First-principles data

1. hydrogenated amorphous carbon (a-C:H) with 36% H (modelled as C96H54), reaction C=C + NH3 → C(NH2)-CH of one molecule with one C=C bond, at one 1.35 Å bond picked as typical, with the attacked C bonded to 3 C, and the double bond's other C to 1 H and 2 C at angles of 120° and 124° to the bond: r2SCAN+rVV10 (remark: the glass is a bond-switching model) zero-point energy correction to the pre-reaction complex energy (relative to the free gas and the empty glass) 0.03 eV, ΔE_ZPE at the TS (vs. free gas + empty glass) 0.05 eV, ΔE_ZPE for the reaction (starting from the free gas and the empty glass) 0.21 eV